CsCl-type RuV; mBEEF; density of states within about 0.2 eV of the Fermi level: 1.566 states/eV per atom; mean Fermi velocity: 3.277 10⁵ m/s
Au4AgBa2Sb3 (#115), +2.25% [110] uniaxial strain, lateral dimensions fixed; optB88-vdW; density of states within about 0.2 eV of the Fermi level: 0.293 states/eV per atom
Hf5Se4 (#87); PBEsol+SOC (remark: doubtful); density of states within about 0.2 eV of the Fermi level: 0.436 states/eV per atom
Ti2ScBaO6 (#123); DFT-r2SCAN; density of states within about 0.2 eV of the Fermi level: 0.360 states/eV per atom; spin polarisation near the Fermi level: 37.83 %; largest spin moment on one atom: 0.250 μB
Ag5Pt3 (#65), +6.75% shear, axes [100] and [010]; DFT-r2SCAN; density of states within about 0.2 eV of the Fermi level: 0.423 states/eV per atom; energy relative to the unstrained cell: 13.22 meV/atom; shear stress: 3.887 GPa
IrFe2 (#12); DFT (LDA); density of states within about 0.2 eV of the Fermi level: 1.152 states/eV per atom; spin polarisation near the Fermi level: 0.23 %; largest spin moment on one atom: 2.332 μB
IrFe4Ti (#216), +2.4% uniaxial strain parallel to [001]; DFT-HSE06 (remark: doubtful); density of states within about 0.2 eV of the Fermi level: 0.484 states/eV per atom; spin polarisation near the Fermi level: -27.16 %; largest spin moment on one atom: 2.815 μB
CuGa2GeO5 (#156); r2SCAN+rVV10 (remark: doubtful: the cells may be in different spin or electronic states, so their differences needn't come from the stated change); density of states within about 0.2 eV of the Fermi level: 0.354 states/eV per atom
CuAl2GeO6 (P-3m1); PBEsol+SOC; density of states within about 0.2 eV of the Fermi level: 0.318 states/eV per atom; largest spin moment on one atom: 0.686 μB; largest orbital moment on one atom, in size: 0.079 μB
Pt2SnS2Se4 (#156); OFR2; density of states within about 0.2 eV of the Fermi level: 0.095 states/eV per atom
InZn2Pd3 (#123), -3.6% uniaxial strain parallel to [100]; DFT-PBEsol; density of states within about 0.2 eV of the Fermi level: 0.299 states/eV per atom; energy relative to the unstrained cell: 0.883 meV/atom; uniaxial stress, positive in tension: -1.799 GPa
VCoGe2 (P4/nmm); optB88-vdW; density of states within about 0.2 eV of the Fermi level: 0.807 states/eV per atom
purple plague (Al2Au), +2% uniaxial strain parallel to [110]; LDA (VWN); density of states within about 0.2 eV of the Fermi level: 0.306 states/eV per atom; mean Fermi velocity: 10.71 10⁵ m/s
Sn3Se4Te2 (#156), at a pressure of 3 GPa; rev-vdW-DF2; density of states within about 0.2 eV of the Fermi level: 0.449 states/eV per atom
Sn2LiCa4 (#166); DFT-PBEsol; density of states within about 0.2 eV of the Fermi level: 0.472 states/eV per atom
PtFeMnTi (#47), -2.4% uniaxial strain parallel to [001]; DFT-PBEsol; density of states within about 0.2 eV of the Fermi level: 0.963 states/eV per atom; mean Fermi velocity: 2.589 10⁵ m/s; spin polarisation near the Fermi level: -23.87 %; largest spin moment on one atom: 2.798 μB; energy relative to the unstrained cell: 2.693 meV/atom; uniaxial stress, positive in tension: -1.806 GPa